First-principles data

orthorhombic TiWSi4 [F222, #22], neutral W vacancy, 36 atoms per supercell, pure elements as reference by optB86b-vdW (remark: doubtful: it includes the strain energy of another functional's geometry) → formation enthalpy 2.41 eV
trigonal HfZrCN [P3m1, #156], neutral Zr vacancy, 36 atoms per supercell, pure elements as reference by DFT-PBEsol → formation enthalpy 6.55 eV
orthorhombic Al3BN4 [Cmc21, #36], neutral interstitial Al, 32 atoms per supercell, pure elements as reference by r2SCAN+D3(BJ) (remark: doubtful: it includes the strain energy of another functional's geometry) → formation enthalpy 5.72 eV
orthorhombic PtNiSi2 [Pmc21, #26], neutral interstitial Pt, 32 atoms per supercell, pure elements as reference by DFT-PBEsol → formation enthalpy 0.57 eV